Simulation summary

r²SCAN gives N interstitial at the asymmetric Σ75 (3 -4 0)/(2 -11 10) grain boundary in fcc Cu (misorientation 52.2°) (site ranked 3 of 90 from the most stable by a learned potential, 1.04 solute atoms per nm²) (remark: not checked against measurements; may depend on the cell's size) an energy of segregation from the most favorable bulk Cu site (negative for exothermic segregation) of -0.69 eV.